First-principles data

At the LAK level, a neutral interstitial Ar atom in silica (SiO<sub>2</sub>) (Cmc2<sub>1</sub>, No. 36) (24-atom supercell, O-rich conditions) (remark: doubtful: it includes the strain energy of another functional's geometry) shows an E<sub>form</sub> of -0.03 eV. At the MS1 level, neutral antisite Au on the Ni sublattice in AuNi<sub>4</sub>S<sub>8</sub> (F-43m, No. 216) (26-atom host supercell, chemical potentials taken from the elemental phases) (remark: doubtful: it includes the strain energy of another functional's geometry) shows an E<sub>form</sub> of 1.99 eV. According to MACE-MPA-0 (machine-learned potential), a neutral O vacancy (site 3 of 4) in alpha-niobium dioxide (48-atom supercell, O-rich conditions) has an E<sub>form</sub> of 5.15 eV. According to MACE-MPA-0 (machine-learned potential), a neutral Ga interstitial in In5GaP3As3 (Pmm2) (24-atom cell, from the pure elements) has an E<sub>form</sub> of 1.93 eV. According to LDA, a neutral Sb vacancy in CuRbCs<sub>4</sub>Sb<sub>2</sub> (R-3m, No. 166) (32-atom host supercell, chemical potentials taken from the elemental phases) (remark: doubtful: it includes the strain energy of another functional's geometry) has an E<sub>form</sub> of 3.28 eV. According to r2SCAN, a neutral O vacancy (site 1 of 2) in Cr<sub>2</sub>CaSrO<sub>8</sub> (I-4m2, No. 119) (36-atom host supercell, chemical potentials taken from the elemental phases) has an E<sub>form</sub> of 3.57 eV. According to HSE06, a neutral Se self-interstitial in AgCo<sub>4</sub>Se<sub>8</sub> (I-4m2, No. 119) (26-atom host supercell, chemical potentials taken from the elemental phases) (remark: doubtful: it includes the strain energy of another functional's geometry) has an E<sub>form</sub> of 0.13 eV. At the HSE06 level, a neutral Mn self-interstitial in CuAu<sub>5</sub>Mn (P4/mmm, No. 123) (28-atom host supercell, chemical potentials taken from the elemental phases) (remark: doubtful: it includes the strain energy of another functional's geometry) shows an E<sub>form</sub> of -0.39 eV. According to HSE06, a neutral interstitial N atom in Sn<sub>5</sub>La<sub>2</sub> (P2/m, No. 10) (28-atom supercell, La-rich conditions) (remark: doubtful: it includes the strain energy of another functional's geometry) has an E<sub>form</sub> of 0.30 eV. At the LDA level, a neutral Ge vacancy (site 2 of 4) in ordered Sn<sub>0.125</sub>Ge<sub>0.875</sub> (P-4m2, No. 115) (32-atom supercell, Ge-rich conditions) (remark: doubtful: it includes the strain energy of another functional's geometry) shows an E<sub>form</sub> of 2.19 eV. According to r2SCAN, a neutral Ir vacancy in Ga<sub>2</sub>IrHf<sub>5</sub> (Fmmm, No. 69) (32-atom host supercell, chemical potentials taken from the elemental phases) has an E<sub>form</sub> of 4.25 eV. At the PBEsol level, a neutral Rb vacancy (16-fold site) in Au<sub>2</sub>Rb<sub>4</sub>O (C2/m, No. 12) (35-atom host supercell, chemical potentials taken from the elemental phases) shows an E<sub>form</sub> of 1.63 eV. At the MACE-MPA-0+D3(BJ) (machine-learned potential) level, neutral antisite Ga on the Sb sublattice (next to 4 In) in GaIn<sub>3</sub>PSb<sub>3</sub> (P1, No. 1) (32-atom host supercell, chemical potentials taken from the elemental phases) shows an E<sub>form</sub> of 0.70 eV. According to PBEsol, a neutral Nb vacancy in Pd<sub>4</sub>Nb (I4/m, No. 87) (40-atom supercell, Nb-rich conditions) has an E<sub>form</sub> of 3.43 eV. At the HSE06 level, neutral antisite P on the Se sublattice (site 6 of 6) in TlYP<sub>2</sub>Se<sub>6</sub> (P2<sub>1</sub>, No. 4) (40-atom host supercell, chemical potentials taken from the elemental phases) (remark: doubtful: it includes the strain energy of another functional's geometry) shows an E<sub>form</sub> of 2.31 eV. According to HSE06, a neutral Ga-on-In antisite (site 1 of 4) in In2GaPAs2 (P3m1) (48-atom cell, from the pure elements) (remark: doubtful: it includes the strain energy of another functional's geometry) has an E<sub>form</sub> of -0.25 eV. According to PBEsol, a neutral Zr vacancy (site 3 of 4) in Zr<sub>5</sub>HfN<sub>3</sub> (Cmmm, No. 65) (36-atom host supercell, chemical potentials taken from the elemental phases) has an E<sub>form</sub> of 4.20 eV. At the MACE-MPA-0 (machine-learned potential) level, the point defect V_Ru (q = 0) in SrRuFeGe₂ (I-4m2) (25-atom cell, chemical potentials of the pure elements) shows an E<sub>form</sub> of 0.65 eV. At the PBEsol level, neutral antisite Ni on the vanadium sublattice in InNi<sub>6</sub>V (P4/mmm, No. 123) (32-atom host supercell, chemical potentials taken from the elemental phases) shows an E<sub>form</sub> of 1.71 eV. At the PBEsol+D3 level, neutral antisite Cs on the Rb sublattice in Cd<sub>2</sub>RbCsP<sub>2</sub> (P-3m1, No. 164) (24-atom host supercell, chemical potentials taken from the elemental phases) (remark: doubtful: it includes the strain energy of another functional's geometry) shows an E<sub>form</sub> of -0.13 eV. At the r2SCAN+rVV10 level, neutral antisite Ni on the As sublattice in Ni<sub>4</sub>YAs<sub>2</sub> (P4<sub>2</sub>/mnm, No. 136) (28-atom host supercell, chemical potentials taken from the elemental phases) (remark: doubtful: it includes the strain energy of another functional's geometry) shows an E<sub>form</sub> of 2.26 eV. At the PBEsol level, a neutral Cd self-interstitial in Zn<sub>4</sub>Cd<sub>2</sub>SeTe<sub>5</sub> (P3m1, No. 156) (36-atom host supercell, chemical potentials taken from the elemental phases) shows an E<sub>form</sub> of 1.98 eV. According to LDA, a neutral Te vacancy (next to 2 Hg, 1 Pb and 3 Sn) in HgSn<sub>3</sub>Pb<sub>2</sub>Te<sub>6</sub> (P-1, No. 2) (36-atom host supercell, chemical potentials taken from the elemental phases) has an E<sub>form</sub> of 0.86 eV. At the PBEsol level, a neutral O vacancy (10-fold site) in PuSrO<sub>4</sub> (R-3m, No. 166) (24-atom host supercell, chemical potentials taken from the elemental phases) shows an E<sub>form</sub> of 0.41 eV.